Computed values

Crystal & Symmetry & Functional & Result & experiment \\
\hline
Rb2ThCl8 & C2/m & r2SCAN+rVV10 & theoretical least direct gap 3.20 eV; theoretical band gap with spin-orbit coupling 3.19 eV & - \\
YSc6Mg & P-6m2 & r2SCAN meta-GGA & states at the Fermi level per eV per atom of its element (Y 4d) 0.91; states at the Fermi level per eV per atom of its element (Sc 3d) 0.86 & - \\
monoclinic PdSnTe$_{3}$ & C2/m & r2SCAN+rVV10 & band centre from the valence band top (filled shells, Te 5s) -11.28 eV; electrons per atom (filled shells, Te 5p) 4.2; band centre from the valence band top (filled shells, Te 5p) -2.77 eV & - \\
monoclinic AgF$_{3}$Pd & P2$_{1}$/m & r2SCAN shifted to the HSE06 gap & theoretical onset above band gap 0.52 eV; onset of direct absorption at 10 per μm 3.37 eV; direct absorption at 589 nm 0.00 per μm; efficiency of an ideal solar cell 0.5 μm thick by direct absorption 7.2 % & - \\
orthorhombic F$_{9}$K$_{5}$Pa & Cmc2$_{1}$ & r2SCAN meta-GGA & magnetisation 0.045 T & - \\
monoclinic BrGeTe & C2/m & r2SCAN+rVV10 & electron mass (along b) 0.23 m_e; electron mass (at 25° from the normal to the ab plane) 0.64 m_e; electron mass (along [10−1]) 1.1 m_e & - \\
orthorhombic C$_{2}$NiPu & Amm2 & r2SCAN meta-GGA & volume 12.7 Å³ per atom & - \\
orthorhombic AlIn$_{2}$Pt$_{3}$Zr$_{3}$ & Amm2 & r2SCAN meta-GGA & interband ε2 (3 eV) 14; interband ε2 (5 eV) 12 & - \\
Hf3As2 & Pnma & r2SCAN meta-GGA & states at the Fermi level 0.40 per eV per atom & - \\
triclinic AgMnO$_{8}$P$_{2}$ & P$\bar{1}$ & r2SCAN+U & mean Bader charge (Ag) 1.04 e; mean Bader charge (Mn) 2.15 e; mean Bader charge (P) 3.88 e; mean Bader charge (O) -1.37 e & - \\
β-K2SO4-type dibarium silicate & - & r2SCAN meta-GGA & shear modulus 37.7 GPa; Young's modulus 97.7 GPa; Poisson ratio 0.30; density 5.44 g/cm³; hydrostatic bulk modulus 79.2 GPa; universal anisotropy index 0.45 & density = 5.4 g/cm³ \\
monoclinic Br$_{4}$CaCsCu & P2$_{1}$/m & r2SCAN+rVV10 & hole mass (along b) 1.2 m_e; hole mass (at 3° from a) 9.7 m_e & - \\
rhombohedral Au$_{5}$SbSn$_{4}$ & R$\bar{3}$m & r2SCAN meta-GGA & resistivity times mean free path along worst axis 10.2 ×10⁻¹⁶ Ω m² & - \\
VCrGe & Pnma & r2SCAN meta-GGA & net magnetic moment 0.34 μB per atom & - \\
monoclinic BNi$_{4}$P & C2/c & r2SCAN meta-GGA & permittivity at 633 nm (ε1) -2.3; permittivity at 633 nm (ε2) 19 & - \\
monoclinic Nb$_{6}$NiRu$_{5}$ & C2/m & r2SCAN meta-GGA & field gradient Vzz (Ni) -2.01 ×10²¹ V/m²; field gradient's asymmetry (Ni) 0.39; quadrupole coupling size (Ni) 7.89 MHz; highest NQR line (Ni) 4.05 MHz & - \\